Computed values

formula, symmetry, functional, ΔH_mix relative to AgCuCdGeSe4 (I-4) and AgCuCdSnSe4 (I-4) [meV per atom]
Ag2Cu2Cd2SnGeSe8, C2, PBEsol, 2.714